First-principles data

1. one W adatom on graphene stretched biaxially by 1.5%: PBEsol (remark: the same calculation in r2SCAN+rVV10 missed its lab check on metal adatoms; functionals disagree on its spin) Eb of the adatom relative to the free atom (negative = bound) -1.276 eV
2. MeOH adsorbed on AlN(0001), with OH on three in four of the top Al atoms and H2O on the rest, coverage 1.00 per nm², intact: rev-vdW-DF2//r2SCAN+rVV10 (remark: not checked against measurements; the slab has an unscreened polarization field; the surface is metastable, as it has a lower form) energy of adsorption, negative when adsorption is favorable -0.76 eV
3. initially bare Ge(100), with buckled dimers (p(2×2)), then modified (added HF: 0.8 per nm²), recoil ejection of F from the surface, kick along the outward normal to the F atom, which has 1 F-Ge bond to the surface and is outermost, 1.28 nm² cell at 0 K: HSE06 on r2SCAN geometries (remark: the same calculation in r2SCAN missed its lab check on differences between elements' cohesive energies) single-point removal energy of neutral F with no geometry optimization 4.74 eV
4. bare Mo(110) surface, band of the rock of CH3 bonded to Al and Mo (mixed with the rock of CH3 bonded to Al; the lower in wavenumber of 2 such; one mode per cell) at the reacting site after the step AlMe3 → AlMe2* + Me*, cell area 1.1 nm²: rev-vdW-DF2 (remark: such values missed their lab check in r2SCAN+rVV10; the product may have lower forms) harmonic wavenumber 557 cm⁻¹
5. the reaction Ni(Me-amd)* → Ni* + Me-amd* on Al-terminated NiAl(100), Me-amd: N,N'-dimethylacetamidinate: optB88-vdW//rev-vdW-DF2 (remark: the same calculation in rev-vdW-DF2 missed its lab check; an earlier saddle may be higher) forward activation barrier from the adsorbed reactant 0.60 eV
6. amorphous mixed oxide of indium, gallium and zinc in the atomic proportions 3:1:1, O atom (bonded to 2 In and 1 Ga; to 3 In and 1 Ga without the defect; 3.47 Å from the defect) at an O vacancy holding one H (charge +1; as H on metal; the missing O was bonded to 2 In and 2 Zn; nearest metals Zn at 1.5 Å, In at 2.2 Å, In at 2.3 Å, Zn at 2.3 Å and Zn at 3.4 Å): r2SCAN (remark: not checked against measurements; a learned potential made the glass; without the cell's charged background, about 0.2 eV higher per unit of positive charge; with the core hole its sign may differ) initial-state oxygen 1s core-electron binding energy minus its mean value in the film without defects 0.24 eV, O 1s binding energy shift in the initial-state approximation, relative to the same atom without the defect -0.29 eV
7. the reaction SiBr2N(CH3)2* → SiBrN(CH3)2* + Br* on Si/Ti-terminated C54-TiSi2(131) (axes a < b < c): RPBE//rev-vdW-DF2 (remark: a bond is so stretched that an adsorbate may be little more than its pieces; the path may not begin at the reactant's pose) forward activation barrier from the adsorbed reactant 0.16 eV
8. clean m-HfO₂(1̄11), N atom (in C2H6N; bonded to 2 C, and to Hf of the surface) of the adsorbed product of the step ZrCp(NMe2)3 → Zr(C5H5)(NMe2)2* + NMe2*, adsorbed at an areal density of 0.76/nm²: r2SCAN+rVV10 (remark: the product may have lower forms) d(N–C) 1.44 angstrom, length of the N-Hf bond to the substrate 2.09 angstrom, height h above the top non-H atom of the adsorbate-free slab 1.2 angstrom
9. the reaction SiBrI2* → SiI2* + Br* on Si-terminated ZrSi2(021) (axes c < a < b): RPBE//rev-vdW-DF2 (remark: not checked against measurements) reaction energy at infinite separation of the adsorbed species -0.89 eV
10. Si(100)-(2×1), with one F on each dimer atom, Sn atom (bonded to 4 N) of intact adsorbed Sn(NMe2)4, coverage 0.85 per nm²: r2SCAN ΔSCF on r2SCAN+rVV10 geometries (remark: its lab check passed, but had no case like this; its calibration, in a metal, may not carry over; at best metastable, as a reacted form is lower; less sure, as electrons probably drifted into a level that the hole pulls down) Sn 3d5/2 binding energy (referenced to the vacuum level of the adsorbate-free surface, calibrated to one measured line) 492.84 eV
11. amorphous Si₃N₄ (NH₂: 4.3 nm⁻², NH: 4.3 nm⁻²), C atom (in C11H20O2; bonded to 4 C; C-C 1.52 to 1.54 Å) of reacted 2,2,6,6-tetramethyl-3,5-heptanedione (enol) (inserted into a surface Si-N bond), adsorbed at an areal density of 0.43/nm²: HSE06 ΔSCF on r2SCAN+rVV10 geometries (remark: not checked against measurements; one small patch, and a learned potential made the glass; the surface is metastable, as it has a lower form; other products may be lower) core-level C 1s binding-energy shift (relative to C bonded to 4 C in gaseous Hthd, 1.51, 1.53, 1.54 and 1.54 Å from its heavy neighbours) -1.28 eV
12. La-doped antipolar o-ZrO₂ (Pbca), La on 6.25% of cation sites, 1.56% compensating and 3.12% uncompensated V_O as fractions of O sites, cell and ions relaxed to zero stress, single Zr₃₀La₂O₆₁ SQS cell: r2SCAN+rVV10 average QTAIM atomic charge of La 2.06 e, average QTAIM atomic charge of Zr 2.60 e, average QTAIM atomic charge of O -1.35 e